[r²SCAN] ordered Cd0.2Hg0.2Zn0.6S (No. 160): CBM effective mass = 0.16 m0
[MACE-MPA-0 (machine-learned potential)] Al2CIn (No. 194): V/N = 15.2 Å³/atom
[GGA-PBEsol] ordered Mg0.4Hg0.6Te (No. 119), (001) biaxial strain, ε = +0.8% (remark: doubtful: the gap is so narrow that the bands may be inverted): CBM effective mass = 0.03 m0
[HSE] Fe4Pt3Pd (Pmmm): magnetic moment per atom = 1.87 μ_B/atom
[SevenNet-0 (machine-learned potential)] Hf2NOZr6 (No. 225), uniaxial strain ε = -1% along [110]: elastic strain energy = 0.671 meV per atom, tension-positive uniaxial stress = -1.160 GPa
[GGA-PBEsol] BiSc4Se3 (No. 139): bulk modulus = 81 GPa
[r²SCAN] TaNbPt4 (P-3m1): D(E) averaged from about 0.4 eV below to about 0.4 eV above E_F = 1.022 states/eV per atom
[HSE] HgKRbTe (No. 216): V/N = 39.1 Å³/atom
[r2SCAN-L] Dy2S2Te (No. 139), in the unit cell of Ce2S2Te: magnetic moment per atom = 1.96 μ_B/atom
[OFR2] Na2O6RuSc (No. 139): D(E) averaged from about 0.4 eV below to about 0.4 eV above E_F = 0.384 states/eV per atom
[BEEF-vdW] Al2As3N3P4 (No. 38), in the unit cell of Al2B4N3As3: calculated band-gap energy = 0.00 eV
[HSE06+D3(BJ)] HfS4Se2Sn2 (No. 164): calculated band-gap energy = 1.56 eV